DFT-PBEsol gives Ti₂Ru₃PtAl₂ (space group P4/mmm, tetragonal) an elastic stiffness c33 of 412.9 GPa, an elastic stiffness c44 of 96.22 GPa, a VRH Poisson's ratio of 0.292, a longitudinal acoustic velocity (polycrystalline average) of 6.181 km/s, a speed of sound (shear waves, polycrystal) of 3.350 km/s and an elastic-constant Debye temperature TD of 462.8 K. MS2 gives RbLaF₄ (space group P4/mmm, tetragonal) a theoretical Eg^dir of 7.008 eV. r2SCAN+SOC gives GaAl2BP4 (space group R3m) a volume per atom of 18.3 Å³/atom. DFT-PBEsol gives Y₃Au₂Zn (space group P4/mmm, tetragonal) a basal-plane ρλ of 13.31 10⁻¹⁶ Ω m², a ρλ product along [001] of 16.09 10⁻¹⁶ Ω m², a VRH Poisson's ratio of 0.313, a longitudinal acoustic velocity (polycrystalline average) of 3.817 km/s, a speed of sound (shear waves, polycrystal) of 1.990 km/s and an elastic-constant Debye temperature TD of 236.1 K. DFT-PBEsol gives Cd6PbTe7 (space group R3m) a reciprocal of the direction-averaged inverse hole effective mass of 0.300 m_0. DFT-PBEsol gives LaYCu2S4 (space group P-3m1) (-0.75% biaxial strain in the (11-20) plane) a theoretical Eg^dir of 2.119 eV. PET-MAD-S 1.6 (machine-learned potential) predicts that Ta₅MoPt₂ (space group P4̄m2, tetragonal) has a volume per atom of 16.8 Å³/atom. r2SCAN+rVV10 predicts that PdTeO₃ (space group P2₁/m, monoclinic) (remark: without LO-TO splitting) has a maximum zone-center phonon frequency (no LO-TO splitting) of 702 1/cm. SevenNet-0 (machine-learned potential) gives CuSiAsTe (space group R3m, rhombohedral) an elastic stiffness c44 of 8.47 GPa, a VRH Poisson's ratio of 0.420, a longitudinal acoustic velocity (polycrystalline average) of 3.683 km/s, a speed of sound (shear waves, polycrystal) of 1.366 km/s and an elastic-constant Debye temperature TD of 160.6 K. MS-B86bl gives BaAl₂AuZn (space group I4mm, tetragonal) (remark: doubtful: it includes the strain energy of another functional's geometry) a ΔHf of -0.45 eV per atom. optB88-vdW gives Al3Co2 (space group P-3m1) an elastic stiffness c33 of 288.5 GPa, an elastic stiffness c44 of 73.86 GPa, a VRH Poisson's ratio of 0.266, a longitudinal acoustic velocity (polycrystalline average) of 7.081 km/s, a speed of sound (shear waves, polycrystal) of 3.996 km/s and an elastic-constant Debye temperature TD of 554.5 K. DFT-HSE06 gives GaAsSiO (space group P4/nmm, tetragonal) a ΔHf of -0.43 eV per atom.